DFT results

Crystal & Symmetry & Case & Functional & Remark & Result \\
\hline
Ba2AlTaO6 & Fm-3m & - & r2SCAN meta-GGA & doubtful & m$_{h}$* (harmonic average over directions) 1.229 m0 \\
Li$_{2}$GeS$_{3}$ & Cc, no. 9 & - & optB88-vdW & doubtful & m$_{h}$* (harmonic average over directions) 0.809 m0 \\
ZrO2 & Pca21 & +3% biaxial strain in the (100) plane, other dimensions held & DFT (PBEsol) & - & m$_{h}$* (harmonic average over directions) 1.775 m0; strain energy per atom 30.98 meV/atom; average of the two in-plane principal stresses (tension taken as positive) 14.12 GPa \\
Cd$_{3}$HgZn$_{2}$S$_{6}$ & Cm, no. 8 & - & DFT (PBE) & - & m$_{h}$* (harmonic average over directions) 0.323 m0 \\
Al$_{2}$NP & P-6m2, no. 187 & - & PBE+rVV10L & doubtful: the gap is so narrow that the bands may be inverted & m$_{h}$* (harmonic average over directions) 1.182 m0 \\
Al$_{3}$As$_{2}$Sb & Pm, no. 6 & - & AM05 & - & m$_{h}$* (harmonic average over directions) 0.213 m0 \\
MoCr2Si6 & C222 & -0.5% biaxial strain in the (001) plane & DFT (PBE) & doubtful: the gap is so narrow that the bands may be inverted & m$_{h}$* (harmonic average over directions) 0.740 m0 \\
BaMgMoWO8 & I-4 & - & r2SCAN meta-GGA & doubtful & m$_{h}$* (harmonic average over directions) 1.971 m0 \\